[DFT-LDA] ordered Sc0.4In0.2Al0.2Ga0.2N [Cm, monoclinic]: direction-averaged hole mass mh (harmonic mean) = 0.639 m_0
[r2SCAN+rVV10] Ga2Se2Te [R-3m], on the lattice of Sb2Se2Te (remark: without LO-TO splitting): highest-frequency Γ mode without LO–TO splitting = 191 cm⁻¹
[r2SCAN+rVV10] Ti2SnTe6 [P-31m, trigonal]: N(E) within ~0.2 eV of EF = 0.543 states/eV per atom
[rMS-RPBEl] MgY2Ir2 [Immm], at 1.5 GPa: N(E) within ~0.2 eV of EF = 0.473 states/eV per atom
[DFT (PBEsol)] CsY2TlS4 [P-6m2], on the lattice of CsY2TlSe4: calculated minimum direct energy gap = 2.403 eV
[PET-MAD-S 1.6+D3(BJ) (machine-learned potential)] ordered Ga2Si0.5Ge0.5Se [I-4, tetragonal]: θD^el = 300.2 K
[HSE12] SnNi6Sb [P-6m2, hexagonal]: calculated bandgap = 0.00 eV
[HSE06 hybrid DFT] Zn3AuPt2 [P4/mmm, tetragonal]: average volume per atom = 14.9 A^3/atom
[HSE06 hybrid DFT] GeNb3C3Sn [Amm2, orthorhombic] (remark: without LO-TO splitting): highest-frequency Γ mode without LO–TO splitting = 650 cm⁻¹
[r2SCAN meta-GGA] Zn6AuPdIr4 [I4/mmm, tetragonal], +1% uniaxial strain along [001]: average volume per atom = 13.9 A^3/atom
[r2SCAN meta-GGA] BiAuKRb [Ama2, orthorhombic] (remark: without LO-TO splitting): highest-frequency Γ mode without LO–TO splitting = 149 cm⁻¹
[HSE06 hybrid DFT] Cu2Hg2Sc2TeS5 [P1]: lattice parameter along the a axis = 7.022 angstrom, b = 7.011 angstrom, unit-cell edge length c = 7.102 angstrom, density ρ = 5.199 g/cm³, mean NN distance = 2.416 angstrom